Calculated properties

ion-pair process e⁻ + ZnCl(OSiH3)(g) → ZnCl⁻(g) + SiH3O⁺(g, rearranged) + e⁻ | ωB97M-V//ωB97X-D3(BJ) (remark: not checked against measurements) | minimum energy thermochemically required for the reaction at 0 K: 8.33 eV
gas-phase ion-pair formation e⁻ + Ru(CO)2(PMe3) → Ru(CO)2⁻ + PMe3⁺ + e⁻ | PBE0-D3(BJ)//ωB97X-D3(BJ) (remark: not checked against measurements) | minimum energy thermochemically required for the reaction at 0 K: 8.18 eV
gas-phase DI process e⁻ + CF3OCHF2 → CHF2O⁺ + CF3 + 2e⁻ accompanied by isomerization of the fragment ion, parent molecule: difluoromethyl trifluoromethyl ether | ωB97M-V//ωB97X-D3(BJ) | minimum energy thermochemically required for the reaction at 0 K: 11.77 eV
the gas-phase dissociative ionization e⁻ + Si(SiCl3) → Si⁺ + SiCl3 + 2 e⁻ | CCSD(T)//ωB97X-D3(BJ) (remark: not checked against measurements) | minimum energy thermochemically required for the reaction at 0 K: 10.80 eV
the gas-phase dissociative electron attachment e⁻ + SiH(OH)3 → Si(OH)3⁻ + H | r2SCAN-D4//ωB97X-D3(BJ) (remark: not checked against measurements) | minimum energy thermochemically required for the reaction at 0 K: 2.79 eV
gas-phase EI fragmentation MnF2 + e⁻ → [MnF]⁺ + F + 2e⁻ | PBE0-D3(BJ)//ωB97X-D3(BJ) (remark: not checked against measurements) | minimum energy thermochemically required for the reaction at 0 K: 13.47 eV
Cl⁻ production by DEA to gas-phase TaCl5(PH3) with TaCl4(PH3) as the neutral fragment | B2GP-PLYP-D3(BJ)//ωB97X-D3(BJ) (remark: not checked against measurements) | minimum energy thermochemically required for the reaction at 0 K: 0.25 eV
the gas-phase dissociative electron attachment e⁻ + BMe3(PH3) → BMe2(PH3)⁻ + CH3 | PBE0-D3(BJ)//ωB97X-D3(BJ) (remark: not checked against measurements) | minimum energy thermochemically required for the reaction at 0 K: 3.09 eV
appearance of F⁺ from gaseous ReOF under electron impact (co-products: ReO + 2 e⁻) | ωB97M-V//ωB97X-D3(BJ) (remark: not checked against measurements; a ground state's spin is unsure; lacks the spin-orbit correction) | minimum energy thermochemically required for the reaction at 0 K: 23.33 eV
the gas-phase dissociative electron attachment e⁻ + GeH(NH2)3 → GeH(NH2)2⁻ + NH2 | PBE0-D3(BJ)//ωB97X-D3(BJ) (remark: not checked against measurements) | minimum energy thermochemically required for the reaction at 0 K: 2.26 eV
the gas-phase dissociative electron attachment e⁻ + CoBr(CO)2 → Co(CO)2⁻ + Br | B2GP-PLYP-D3(BJ)//ωB97X-D3(BJ) (remark: not checked against measurements; a ground state's spin is unsure) | minimum energy thermochemically required for the reaction at 0 K: 2.92 eV
gas-phase ion-pair formation e⁻ + In(OMe)3 → In(OMe)2⁻ + OCH3⁺ (rearranged) + e⁻ | r2SCAN-D4//ωB97X-D3(BJ) (remark: not checked against measurements) | minimum energy thermochemically required for the reaction at 0 K: 7.52 eV
the gas-phase dissociative ionization e⁻ + GeMe3 → GeMe2 + CH3⁺ + 2 e⁻ | ωB97M-V//ωB97X-D3(BJ) (remark: not checked against measurements; a structure keeps a stray imaginary mode) | minimum energy thermochemically required for the reaction at 0 K: 11.74 eV
the gas-phase ion-pair formation e⁻ + GeHEt3 → GeHEt2⁻ + C2H5⁺ + e⁻ | B2GP-PLYP-D3(BJ)//ωB97X-D3(BJ) (remark: not checked against measurements) | minimum energy thermochemically required for the reaction at 0 K: 10.03 eV
gas-phase dissociative electron attachment e⁻ + tBuCHO → tBu + HCO⁻, parent molecule: 2,2-dimethylpropanal | CCSD(T)//ωB97X-D3(BJ) (remark: not checked against measurements) | minimum energy thermochemically required for the reaction at 0 K: 3.14 eV
gas-phase dissociative electron attachment e⁻ + HfCp2Cl2 → HfCpCl2 + Cp⁻ | PBE0-D3(BJ)//ωB97X-D3(BJ) (remark: not checked against measurements) | minimum energy thermochemically required for the reaction at 0 K: 2.14 eV